Al4Pt2RhRu (P4mm, No. 99)
functional: OFR2
remark: doubtful: it includes the strain energy of another functional's geometry
E_f: -0.93 eV/atom

Pt2SnTaSe8 (Pm, No. 6)
functional: r²SCAN+D3(BJ)
E_f: -0.52 eV/atom